Calculated properties

formula & space group & system & functional & remark & segregation energy per Ti atom from the bulk to the relaxed fracture surface (negative for an embrittler) [eV] & change in relaxed work of separation ΔW$_{sep}$/W$_{sep}$,0 relative to the pure crystal [%] \\
\hline
aluminum & Fm-3m, no. 225 & decohesion at a (111) layer of titanium atoms substituting for aluminum, 3.63 Ti per nm² or 1 per 4 primitive cells of the plane, neutral cell, cut between atomic planes 2.30 Å apart & r²SCAN+rVV10 on r²SCAN geometries & the same calculation in r2SCAN missed its lab check & 0.33 & 8.8 \\